Calculated properties

B3LYP-D4/C-PCM with no outer waters gives VO(NO3)(H2O)4⁺ (aq) (distorted octahedral, doublet, ligand bound by 1 O; ligand, in any protonation state: nitrate) an O–H bond length for the most positively charged H of 0.973 Å, a zero-point energy (ZPE) of 313.3 kJ/mol and a coordination number of V of 6. B3LYP-D4/C-PCM with no outer waters predicts that Sr(HSO4)(H2O)7⁺ (aq) (square antiprismatic, singlet, ligand bound by 1 sulfuryl O, protonated at sulfuryl O; ligand, in any protonation state: sulfate) has an O–H bond length for the most positively charged H of 0.972 Å, a zero-point energy (ZPE) of 506.8 kJ/mol and a coordination number of Sr of 8.